Relaxed structures from a DFT study of SiMe3Cl adsorbed on Si(111), with one F on each top Si atom

They can include metastable forms and reference structures, such as a clean host or a free molecule. Learned potentials proposed many of the starting structures, and made any amorphous part.

A slab (C3ClF9H18Si55), relaxed in r2SCAN+rVV10 with the first 27 atoms held:
86
Lattice="11.531 0 0 -5.7655 9.9862 0 0 0 31" pbc="T T F"
H 1.922 1.11 5
H 5.766 1.11 5
H 9.609 1.11 5
H 0 4.438 5
H 3.844 4.438 5
H 7.687 4.438 5
H -1.922 7.767 5
H 1.922 7.767 5
H 5.766 7.767 5
Si 1.922 1.11 6.495
Si 5.766 1.11 6.495
Si 9.609 1.11 6.495
Si 0 4.438 6.495
Si 3.844 4.438 6.495
Si 7.687 4.438 6.495
Si -1.922 7.767 6.495
Si 1.922 7.767 6.495
Si 5.766 7.767 6.495
Si 0 0 7.28
Si 3.844 0 7.28
Si 7.687 0 7.28
Si -1.922 3.329 7.28
Si 1.922 3.329 7.28
Si 5.766 3.329 7.28
Si -3.844 6.657 7.28
Si 0 6.657 7.28
Si 3.844 6.657 7.28
Si 0 0 9.629
Si -1.92 3.328 9.627
Si 1.921 3.328 9.627
Si 5.766 3.334 9.63
Si 0 6.659 9.624
Si 3.85 6.654 9.632
Si 7.682 6.655 9.632
Si -1.922 9.984 9.626
Si 1.923 9.984 9.626
Si 0.001 2.218 10.418
Si 3.845 2.217 10.405
Si 7.688 2.217 10.405
Si -1.92 5.549 10.406
Si 1.921 5.549 10.405
Si 5.766 5.546 10.446
Si -3.843 8.875 10.414
Si 0.001 8.876 10.411
Si 3.845 8.875 10.414
Si 0.001 2.218 12.775
Si 3.843 2.217 12.755
Si 7.689 2.217 12.756
Si 5.766 5.544 12.817
Si -1.917 5.55 12.757
Si 1.918 5.551 12.755
Si -3.844 8.875 12.768
Si 0 8.875 12.766
Si 3.845 8.875 12.769
Si 1.927 1.108 13.526
Si 5.766 1.11 13.512
Si 9.607 1.108 13.526
Si 0.001 4.441 13.523
Si 3.824 4.43 13.526
Si 7.708 4.429 13.527
Si -1.921 7.765 13.524
Si 1.923 7.766 13.524
Si 5.767 7.776 13.543
F 1.944 1.113 15.129
F 5.766 1.113 15.119
F 9.592 1.113 15.129
F 0.002 4.45 15.126
F 3.739 4.388 15.124
F 7.793 4.388 15.124
F -1.916 7.763 15.127
F 1.918 7.763 15.127
F 5.768 7.833 15.142
H 4.216 2.442 16.806
H 7.276 2.447 16.808
Cl 5.752 5.429 17.416
C 4.206 2.671 17.872
C 7.281 2.664 17.876
H 8.179 3.243 18.099
H 3.309 3.257 18.083
H 4.13 1.725 18.416
H 7.347 1.712 18.41
Si 5.744 3.579 18.385
C 5.743 3.936 20.21
H 4.859 4.507 20.498
H 6.624 4.511 20.498
H 5.746 3.004 20.78

A slab (C3ClF9H18Si55), relaxed in r2SCAN+rVV10 with the first 27 atoms held:
86
Lattice="11.531 0 0 -5.7655 9.9862 0 0 0 31" pbc="T T F"
H 1.922 1.11 5
H 5.766 1.11 5
H 9.609 1.11 5
H 0 4.438 5
H 3.844 4.438 5
H 7.687 4.438 5
H -1.922 7.767 5
H 1.922 7.767 5
H 5.766 7.767 5
Si 1.922 1.11 6.495
Si 5.766 1.11 6.495
Si 9.609 1.11 6.495
Si 0 4.438 6.495
Si 3.844 4.438 6.495
Si 7.687 4.438 6.495
Si -1.922 7.767 6.495
Si 1.922 7.767 6.495
Si 5.766 7.767 6.495
Si 0 0 7.28
Si 3.844 0 7.28
Si 7.687 0 7.28
Si -1.922 3.329 7.28
Si 1.922 3.329 7.28
Si 5.766 3.329 7.28
Si -3.844 6.657 7.28
Si 0 6.657 7.28
Si 3.844 6.657 7.28
Si 11.529 0 9.628
Si -1.921 3.328 9.628
Si 1.921 3.331 9.628
Si 5.767 3.331 9.628
Si 0.002 6.657 9.629
Si 3.844 6.657 9.632
Si 7.686 6.655 9.628
Si -1.919 9.984 9.622
Si 1.923 9.985 9.629
Si 0.001 2.219 10.414
Si 3.845 2.216 10.4
Si 7.688 2.219 10.413
Si -1.921 5.548 10.413
Si 1.923 5.548 10.423
Si 5.765 5.548 10.424
Si -3.84 8.877 10.4
Si 0.001 8.876 10.414
Si 3.844 8.875 10.422
Si 3.844 2.214 12.748
Si -3.839 8.879 12.749
Si 0.001 2.219 12.77
Si 7.688 2.218 12.768
Si -1.921 5.548 12.768
Si 1.923 5.549 12.782
Si 5.761 5.55 12.785
Si -0.001 8.877 12.769
Si 3.843 8.875 12.781
Si 1.926 1.107 13.518
Si 5.763 1.112 13.522
Si 9.61 1.111 13.53
Si -0.001 4.437 13.531
Si 3.841 4.422 13.524
Si 7.689 4.437 13.523
Si -1.925 7.768 13.522
Si 1.918 7.769 13.538
Si 5.778 7.778 13.524
F 1.938 1.101 15.121
F 5.756 1.126 15.126
F 9.608 1.123 15.133
F 3.836 4.348 15.123
F -0.012 4.432 15.133
F 7.698 4.431 15.13
F -1.941 7.767 15.126
F 1.886 7.788 15.137
F 5.838 7.82 15.123
H 5.748 3.796 16.848
H 7.275 6.44 16.836
Cl 3.93 6.609 17.468
C 5.557 3.9 17.917
C 7.092 6.562 17.904
H 4.605 3.413 18.138
H 7.037 7.631 18.116
Si 5.537 5.687 18.427
H 7.953 6.153 18.439
H 6.346 3.363 18.451
C 5.241 5.867 20.254
H 4.306 5.389 20.549
H 5.187 6.919 20.541
H 6.053 5.403 20.82

A slab (C3ClF9H18Si55), relaxed in r2SCAN+rVV10 with the first 27 atoms held:
86
Lattice="11.531 0 0 -5.7655 9.9862 0 0 0 31" pbc="T T F"
H 1.922 1.11 5
H 5.766 1.11 5
H 9.609 1.11 5
H 0 4.438 5
H 3.844 4.438 5
H 7.687 4.438 5
H -1.922 7.767 5
H 1.922 7.767 5
H 5.766 7.767 5
Si 1.922 1.11 6.495
Si 5.766 1.11 6.495
Si 9.609 1.11 6.495
Si 0 4.438 6.495
Si 3.844 4.438 6.495
Si 7.687 4.438 6.495
Si -1.922 7.767 6.495
Si 1.922 7.767 6.495
Si 5.766 7.767 6.495
Si 0 0 7.28
Si 3.844 0 7.28
Si 7.687 0 7.28
Si -1.922 3.329 7.28
Si 1.922 3.329 7.28
Si 5.766 3.329 7.28
Si -3.844 6.657 7.28
Si 0 6.657 7.28
Si 3.844 6.657 7.28
Si 0.001 0 9.629
Si 7.688 0 9.628
Si -1.921 3.329 9.629
Si 1.921 3.328 9.626
Si 5.768 3.333 9.63
Si -0.002 6.66 9.626
Si 3.849 6.656 9.63
Si 7.684 6.655 9.632
Si -1.92 9.983 9.625
Si 0.001 2.219 10.416
Si 3.846 2.216 10.399
Si 7.688 2.219 10.414
Si -1.921 5.548 10.414
Si 1.921 5.55 10.401
Si 5.767 5.548 10.439
Si -3.842 8.876 10.413
Si 0.002 8.877 10.416
Si 3.844 8.876 10.413
Si 3.845 2.214 12.747
Si 1.918 5.552 12.749
Si 0.001 2.219 12.772
Si 7.688 2.22 12.768
Si -1.92 5.549 12.768
Si 5.767 5.548 12.807
Si -3.842 8.877 12.768
Si 0.002 8.877 12.774
Si 3.845 8.877 12.767
Si 1.928 1.111 13.522
Si 5.765 1.113 13.524
Si 9.609 1.109 13.527
Si 0.005 4.441 13.523
Si 3.828 4.428 13.506
Si 7.699 4.433 13.54
Si -1.92 7.767 13.528
Si 1.925 7.764 13.524
Si 5.767 7.779 13.539
F 1.945 1.123 15.126
F 5.75 1.124 15.128
F 9.608 1.106 15.13
F 0.024 4.448 15.127
F 3.748 4.377 15.106
F 7.749 4.41 15.139
F 1.929 7.749 15.128
F -1.92 7.767 15.131
F 5.774 7.834 15.138
H 2.253 5.352 16.896
H 3.788 2.644 16.951
Cl 5.598 5.467 17.495
C 3.957 2.778 18.019
C 2.439 5.465 17.965
H 2.505 6.532 18.185
H 4.899 2.29 18.277
Si 3.989 4.578 18.485
H 1.575 5.062 18.5
H 3.153 2.264 18.553
C 4.302 4.794 20.305
H 5.236 4.313 20.603
H 4.368 5.851 20.57
H 3.491 4.349 20.887

A slab (C3ClF9H18Si55), relaxed in r2SCAN+rVV10 with the first 27 atoms held:
86
Lattice="11.531 0 0 -5.7655 9.9862 0 0 0 31" pbc="T T F"
H 1.922 1.11 5
H 5.766 1.11 5
H 9.609 1.11 5
H 0 4.438 5
H 3.844 4.438 5
H 7.687 4.438 5
H -1.922 7.767 5
H 1.922 7.767 5
H 5.766 7.767 5
Si 1.922 1.11 6.495
Si 5.766 1.11 6.495
Si 9.609 1.11 6.495
Si 0 4.438 6.495
Si 3.844 4.438 6.495
Si 7.687 4.438 6.495
Si -1.922 7.767 6.495
Si 1.922 7.767 6.495
Si 5.766 7.767 6.495
Si 0 0 7.28
Si 3.844 0 7.28
Si 7.687 0 7.28
Si -1.922 3.329 7.28
Si 1.922 3.329 7.28
Si 5.766 3.329 7.28
Si -3.844 6.657 7.28
Si 0 6.657 7.28
Si 3.844 6.657 7.28
Si -0.001 -0.001 9.629
Si 7.689 -0.001 9.629
Si -1.921 3.329 9.629
Si 1.92 3.331 9.627
Si 5.768 3.331 9.627
Si -3.843 6.656 9.629
Si 0.001 6.656 9.629
Si 3.844 6.657 9.63
Si -1.921 9.981 9.622
Si 0.001 2.218 10.414
Si 3.845 2.215 10.393
Si 7.689 2.218 10.414
Si -1.921 5.547 10.419
Si 1.923 5.549 10.42
Si 5.766 5.549 10.42
Si -3.842 8.876 10.411
Si 0.001 8.876 10.411
Si 3.845 8.876 10.42
Si 3.845 2.211 12.739
Si 0.001 2.219 12.77
Si 7.688 2.219 12.77
Si -1.921 5.547 12.776
Si 1.923 5.551 12.777
Si 5.766 5.551 12.778
Si -3.842 8.877 12.765
Si 0 8.877 12.765
Si 3.844 8.876 12.778
Si 1.928 1.111 13.519
Si 5.762 1.111 13.519
Si 9.61 1.11 13.53
Si 0.003 4.436 13.532
Si 3.845 4.422 13.504
Si 7.687 4.436 13.532
Si -1.921 7.769 13.527
Si 1.919 7.771 13.535
Si 5.771 7.772 13.534
F 1.948 1.126 15.123
F 5.744 1.126 15.123
F 9.611 1.118 15.133
F 3.844 4.345 15.105
F 0.006 4.429 15.136
F 7.685 4.428 15.136
F -1.92 7.774 15.13
F 1.891 7.791 15.134
F 5.8 7.793 15.134
H 2.283 3.504 16.911
H 5.403 3.486 16.911
Cl 3.861 6.431 17.567
C 2.301 3.679 17.987
C 5.387 3.66 17.987
H 1.411 4.254 18.25
H 6.284 4.223 18.252
H 2.236 2.708 18.486
H 5.439 2.688 18.484
Si 3.849 4.568 18.507
C 3.851 4.892 20.339
H 2.97 5.464 20.637
H 4.736 5.455 20.638
H 3.845 3.95 20.893
